First-principles data

| Crystal | Space group | Case | Theory | Remark | Result |
|---|---|---|---|---|---|
| Hf-O bond-breaking reaction in wet etching of Hf silicate by aqueous H₃PO₄ (cluster model Hf(OH)₃-OSi(OH)₃) | - | 3 additional explicit water molecules, 1 M etchant, pathway in which the metal first binds the incoming group | r²SCAN-D4/SMD//B3LYP-D4 | this method missed its lab check; in ωB97M-V/SMD it lies below a neighboring minimum, so is no barrier from that side; includes the metal's uptake of water; the metal may hold too few waters; forms with a further bridge, which can be much lower, were left out | Gibbs energy ΔG of transition state 2 (transfer of hydrogen) relative to the infinitely separated reactants at 25 °C -74.9 kJ/mol |
| bare Mo(110) | - | surface Mo atom (bonded to 10 Mo, and to N of the adsorbate; 0.1 Å above the adsorbate-free surface's top heavy atom; one of 2 alike) beside intact adsorbed N2H4, coverage 0.89 per nm² | PBEsol ΔSCF on r²SCAN+rVV10 geometries | - | Mo 3d5/2 binding energy (referenced to the Fermi level, calibrated to one measured line) 227.77 eV; ΔEB(Mo 3d5/2) relative to the substrate line -0.13 eV |
| an O vacancy with added N near the interface of amorphous HfO2 on amorphous In3GaZn2O8 | - | 0.1 Å into the amorphous HfO2 from interface 1 | HSE06 | one site in one model | net spin magnetic moment in charge state +1 0.00 μB; closest-neighbor bond length of the N atom, to O, charge state +1 1.524 angstrom; q_IAO(N), charge state +1 -0.72 e |
| the reaction CH3N(CH3)CH2CHN(CH3)CH3* + O* → CH3N(CH3)CHCHN(CH3)CH3* + OH* on Co(0001) | - | - | harmonic transition-state theory on rev-vdW-DF2 | this method missed its lab check on barriers | log10 of the forward rate constant in s⁻¹ at 200 °C, per site at unit coverages 3.0; log10 of the forward rate constant in s⁻¹ at 300 °C, per site at unit coverages 4.8; log10 of the forward rate constant in s⁻¹ at 400 °C, per site at unit coverages 6.1; common logarithm of the rate constant of the back reaction in s⁻¹ per site, at 300 °C and unit coverages 4.3 |
| monoclinic HfO₂ | #14 | yttrium atom occupying a hafnium lattice site, defect charge of -1 | r2SCAN | - | on-site spring constant k_min of yttrium in the most compliant direction 18.2 eV/Å²; on-site force constant of Y along the intermediate principal axis 20.9 eV/Å²; on-site IFC of Y (stiffest axis) 22.0 eV/Å² |
| alpha-Al2O3 | R-3c | vacancy of O, charge +1, spin 1/2, about C2 symmetry, nucleus: O with 4 Al at 1.83 to 2.02 Å, 3.48 Å from the atom with the most spin, mean of 2 alike | HSE06 | - | p-projected spin magnetization within the atom's PAW sphere 0.010 electrons |
| β-Si₃N₄(10-10) with 4.5 × 10^14 cm⁻² NH₂ and 4.5 × 10^14 cm⁻² NH | - | etch step (*N)2SiF2 + HF(g) + NH3(g) → (*N)SiF3 + *NH + NH3(g) (HF breaking the Si-N back bond, with NH3 as the proton's relay; once the site has reacted with 1 HF), simulation cell with a 1.32 nm² cross-section parallel to the surface | ωB97M-V//r²SCAN+rVV10 | not checked against measurements; other bonds change too | reaction energy from the separated reactants to the separated products, at the best site found -1.14 eV |
| the gas-phase reaction PCl3 + H2O → PCl2(OH) + HCl | - | - | PBE0-D3(BJ) | - | absolute value of the TS imaginary frequency 482 cm-1; breaking O-H bond length in the transition state 1.104 angstrom; breaking P-Cl bond length in the transition state 2.937 angstrom; interatomic distance between chlorine and hydrogen in the transition state, for the bond that forms 1.637 angstrom; interatomic distance between phosphorus and oxygen in the transition state, for the bond that forms 1.967 angstrom |
| clean Cu(111) surface | - | reaction [C2H3O2]* + Hf(MeCp)2Me(OMe) → Me* + [C2H3O2]Hf(MeCp)2(OMe)* (Hf(MeCp)2Me(OMe) = methoxo(methyl)bis(methylcyclopentadienyl)hafnium) at a full inhibitor layer of acetic acid (bound by AcOH → C2H3O2* + ½ H2; 6.7 per nm²), 1.48 nm² slab cell, gas phase at 10 Pa | transition-state theory on rev-vdW-DF2//r²SCAN+rVV10 | not checked against measurements; a higher saddle may lie on the way; a product has no bond to the surface, and might desorb; an unconfirmed saddle; with estimated vibrations | lg(k_rev/s⁻¹), T = 250 °C -17.2 |
| amorphous In-Ga-Zn-O (In:Ga:Zn = 4:1:1) | - | O atom (bonded to 3 In and 1 Zn; 2.51 Å from the defect) at interstitial H (charge +1; as a hydroxyl; nearest metals In at 2.3 Å, In at 2.6 Å, Zn at 2.6 Å, In at 2.6 Å and In at 2.8 Å) | r2SCAN | not checked against measurements; a learned potential made the glass; without the cell's charged background, about 0.2 eV higher per unit of positive charge; with the core hole its sign may differ | initial-state ΔBE(O 1s) vs. the O mean in the defect-free film -0.03 eV; initial-state contribution to the O 1s binding energy shift, referenced to the same atom with no defect present 0.12 eV |
| interstitial B at the Σ11 (113)[1-10] STGB in CaF2-type CoSi₂ | - | one solute per 0.94 nm² of boundary area | r2SCAN | not checked against measurements; the host has moments that may be an artifact; the fracture surfaces are metastable | free-surface minus interface segregation energy per solute atom (Rice-Wang, negative = embrittling), with the solute at its as-cleaved surface site 0.36 eV; solute-induced change in work of separation, without solute migration to a more stable surface site 0.06 J/m2; free-surface segregation energy from an interstitial site in bulk CoSi₂ (negative if bound), solute left where the cleavage finds it -1.21 eV |
| gas-phase dissociative ionization e⁻ + ZnCl(OPh) → ZnCl + OPh⁺ + 2 e⁻ | - | - | ωB97M-V//ωB97X-D3(BJ) | not checked against measurements | thermochemical onset at 0 K 11.44 eV |